{"compound": "Mo", "space_group": "Im-3m", "system": "cleavage through a sheet of Pb on Mo sites in the (100) plane, 2.52 Pb per nm² or 1 per 4 primitive cells of the plane, neutral cell, cut between atomic planes 1.58 Å apart", "method": "r2SCAN+rVV10 on r2SCAN geometries", "remark": "not checked against measurements; r2SCAN probably overstates the clean faces' magnetism", "W_sep(with Pb) − W_sep(pure) per Pb atom for rigid cleavage [eV]": -3.69, "σ_max of the rigid traction–separation curve (estimated at the r²SCAN peak position) [GPa]": 36.5, "estimated change in peak cohesive stress (σ_max − σ_max,pure)/σ_max,pure at the r2SCAN peak-traction opening [%]": -18.1}